First-principles data

Compound  Case  Functional  Remark  Excess energy over the bulk monoclinic (P21/c) polymorph and free H₂O molecules at 0 K [meV per cation]
freestanding Hf₀.₅Zr₀.₅O₂ membrane with (010) faces and 6 cation layers, derived from the polar oIII polymorph (Pca2_1)  polar axis: c, ordering: alternate Hf and Zr planes, adsorbate loading per face: 2 H₂O per 27 Å²  PBEsol on r2SCAN+rVV10 geometries  not checked against measurements  3.6